Simulation summary

According to r²SCAN, an O atom (bonded to 3 Ga; 2.56 Å from the defect) at interstitial H (charge -1; as a hydroxyl; nearest metals Zn at 2.5 Å, Ga at 2.6 Å, Ga at 2.6 Å, Zn at 2.7 Å and Zn at 2.9 Å) in gallium zinc oxide (amorphous, 1 Ga per 1 Zn) (remark: such values missed their lab check; a learned potential made the glass; metals trap two of the electrons) has a quadrupole coupling C_Q of ¹⁷O of 6.15 MHz and a field-gradient asymmetry η of 0.38.
At the r²SCAN level, an O atom (bonded to 3 Ga; 2.82 Å from the defect) at an O vacancy holding one H (charge +1; as H on metal; the missing O was bonded to 3 Ga; nearest metals Ga at 1.7 Å, Ga at 1.8 Å, Ga at 2.6 Å, Ga at 3.3 Å and Ga at 3.4 Å) in gallium zinc oxide (amorphous, 5 Ga per 1 Zn) (remark: such values missed their lab check; a learned potential made the glass; includes a lasting rearrangement of the glass) shows a quadrupole coupling C_Q of ¹⁷O of 6.42 MHz and a field-gradient asymmetry η of 0.06.